DFT results

NbTaHfC3 (I4mm) | SevenNet-l3i5 (machine-learned potential) | c44 130.4 GPa | Poisson's ratio (Hill) 0.254 | longitudinal sound velocity vl (polycrystalline) 6.581 km s⁻¹ | polycrystalline transverse sound velocity 3.779 km s⁻¹ | Debye temperature from elastic constants 549.5 K
Bi3GaO6 (R3) | MACE-MPA-0+D3(BJ) (machine-learned potential) | c44 23.28 GPa | Poisson's ratio (Hill) 0.410 | longitudinal sound velocity vl (polycrystalline) 3.572 km s⁻¹ | polycrystalline transverse sound velocity 1.393 km s⁻¹ | Debye temperature from elastic constants 191.9 K
ε-zirconium dihydride (I4/mmm) | SevenNet-l3i5 (machine-learned potential) | c44 23.27 GPa | Poisson's ratio (Hill) 0.439 | longitudinal sound velocity vl (polycrystalline) 5.430 km s⁻¹ | polycrystalline transverse sound velocity 1.789 km s⁻¹ | Debye temperature from elastic constants 288.2 K
Ga2ScYO6 (P-3m1) | SevenNet-0 (machine-learned potential) | c44 98.99 GPa | Poisson's ratio (Hill) 0.315 | longitudinal sound velocity vl (polycrystalline) 7.165 km s⁻¹ | polycrystalline transverse sound velocity 3.721 km s⁻¹ | Debye temperature from elastic constants 540.5 K